Compound, Symmetry, Case, observed, Method, Result
Tl2ZrF6, P-3m1, -, -, HSE06, computed smallest direct gap 6.370 eV
Hg3STe2, Cmc2_1, "(1 0 0)-oriented surface, slab thickness = 13.4 Å", -, HSE06, computed smallest direct gap 1.135 eV
Na2SrO2, P-3m1, "(11-20) surface, 7.5 Å film", -, TM, computed smallest direct gap 1.788 eV
ordered W0.5Mo0.5S2, Cmm2, "ultrathin sheet, number of layers: 3", "bulk W0.5Mo0.5S2 (alloy, P63/mmc): smallest direct gap = 1.86 eV (300 K, A exciton transition energy, exciton binding not added)", HSEsol, computed smallest direct gap 2.170 eV
Rb3TaSe2Po2, Fmm2, -, -, HSE06, computed smallest direct gap 2.152 eV; hole mass (harmonic mean over directions) 0.832 m_e
ScTe4, P4/mcc, "(1 0 1)-oriented surface, slab thickness = 9.7 Å", -, HSE06, computed smallest direct gap 1.094 eV
Lu4Hf3O12, P-1, "(1 1 0)-oriented surface, slab thickness = 7.8 Å", -, SG4, computed smallest direct gap 3.736 eV
RbBeI3, C2/m, "(0 0 1)-oriented surface, slab thickness = 6.0 Å", -, HSE06, computed smallest direct gap 5.096 eV